With DFT-PBEsol, we obtain for Ta$_2$CSi [#194] a density of states within about 0.4 eV of the Fermi energy of 0.346 states/eV per atom.

With v2-sregTM, we obtain for the (10-10) surface of CaC6 [R-3m] (6.2 Å film) (remark: doubtful) a density of states within about 0.2 eV of the Fermi energy of 0.253 states/eV per atom.

Calculations on a neutral I vacancy defect (Vac$_{\mathrm{I}}$) in Cd$_4$AsSe$_2$I [#121] (32-atom cell) with DSH yield a computed largest spacing between adjacent energy levels near the Fermi level of 0.859 eV and a computed HOMO-LUMO gap of 0.000 eV.

Calculations on the (101) surface of ScCr$_2$Ga$_4$ [#139] (7.8 Å film) with DFT-r2SCAN (remark: doubtful) yield a density of states within about 0.2 eV of the Fermi energy of 0.493 states/eV per atom and a spin polarisation near the Fermi level of 28.32 %.

With v2-sregTM, we obtain for the (10-11) surface of hexagonal TaB$_2$ (12.4 Å film) a computed E$_g$ of 0.00 eV. When bulk TaB2 (P6/mmm) is measured, the band gap is 0 eV (metallic, no gap).

With HSE12s, we obtain for a neutral Sb vacancy defect (Vac$_{\mathrm{Sb}}$) (site 3 of 3) in Pt$_2$SnSb$_3$ [#6] (24-atom cell) a density of states within about 0.4 eV of the Fermi energy of 0.323 states/eV per atom.

Calculations on a neutral Pt vacancy defect (Vac$_{\mathrm{Pt}}$) (site 2 of 2) in K$_3$Pt$_2$O$_4$ [#63] (36-atom cell, from the pure elements) with DFT-HSE06 (remark: doubtful: it includes the strain energy of another functional's geometry) yield an E$_{form}$ of 2.47 eV.

Calculations on the (110) surface of Cs$_2$PtF$_6$ [#225] (6.3 Å film) with PBE0@PBE yield a computed E$_g$ of 5.71 eV.

With r2SCAN+rVV10, we obtain for Br on the Se site (Br$_{\mathrm{Se}}$) in HfPtS$_2$Se$_2$ [#164] (1 in 8) (remark: doubtful) a net spin magnetisation per cell of 0.988 μB.

Calculations on the (010) surface of SrZrSe$_3$ [#62] (5.9 Å film) with HISS yield a computed E$_g$ (direct) of 2.664 eV.

With DFT-HSE06, we obtain for Mo substituting for Mg in MgVO3 [Cmcm] (16.7% Mo) a computed HOMO-LUMO gap of 1.187 eV, a net spin magnetisation per cell of 8 μB and a maximum site-projected spin moment of 1.403 μB.

With DFT-PBEsol, we obtain for Y$_3$Au$_2$Al$_7$ [#166] a density of states within about 0.4 eV of the Fermi energy of 0.380 states/eV per atom.

Calculations on Sr$_2$La$_2$MgIn$_3$ [#160] with PET-MAD-S 1.6 (machine-learned potential) yield a mean atomic volume of 32.1 Å^3/atom.

With DFT (LDA), we obtain for a thin (001)-oriented layer of Pd$_4$Ni (about 9 Å thick ({100} on the underlying cubic axes)) an electron work function of 5.49 eV.

Calculations on Pb substituting for Ga in LaY3Ga4 [P4/mmm] (1 in 16) with DFT-PBEsol yield a density of states within about 0.4 eV of the Fermi energy of 0.514 states/eV per atom.

With r2SCAN+D3(BJ)-ATM, we obtain for a neutral Cu vacancy defect (Vac$_{\mathrm{Cu}}$) (site 2 of 2) in Cu$_3$AlS$_4$ [#121] (40-atom cell) a density of states within about 0.4 eV of the Fermi energy of 0.641 states/eV per atom.

Calculations on Cl substituting for O (site 3 of 4) in Na2Ca2C3O9 [Amm2] (5.56% Cl) with mTASK yield a net spin magnetisation per cell of 1 μB and a maximum site-projected spin moment of 0.351 μB.

With DFT-PBEsol, we obtain for Rh3BSn [I4/mcm] an enthalpy of formation of -0.45 eV atom⁻¹.

Calculations on InSnGaF$_6$ [#143] with DFT (LDA) (remark: doubtful: it includes the strain energy of another functional's geometry) yield an enthalpy of formation of -2.60 eV atom⁻¹.

With DFT-r2SCAN, we obtain for a neutral Cs vacancy defect (Vac$_{\mathrm{Cs}}$) in CsMg$_2$Zn$_2$As$_3$ [#115] (32-atom cell, from the pure elements) an E$_{form}$ of 3.05 eV.

With DFT-HSE06, we obtain for a thin (110)-oriented layer of GdCu (about 12 Å thick, with Ag for the outermost Cu) a magnetic moment per atom of 3.85 μB per atom.

With r2SCAN+rVV10, we obtain for CSi$_4$ [#44] (remark: doubtful: it includes the strain energy of another functional's geometry) an enthalpy of formation of 0.13 eV atom⁻¹.

With DFT-r2SCAN, we obtain for the (010) surface of Hf3Ti2C2N3 [Imm2] (6.7 Å film) a density of states within about 0.2 eV of the Fermi energy of 0.275 states/eV per atom.

Calculations on the (10-10) surface of CrRh$_2$ [#189] (6.1 Å film) with DFT-r2SCAN (remark: doubtful) yield an E$_{surf}$ of 1.94 J/m².